First-principles data

Ag$_2$PdPt$_3$S$_8$ (No. 10), wavelength: 589
functional: HSE06 with independent particles
linear absorption coefficient at a wavelength of 589 nm from HSE06 hybrid-functional bands: 29.18 per μm
independent-particle optical dielectric constant from the HSE06 band structure: 12.77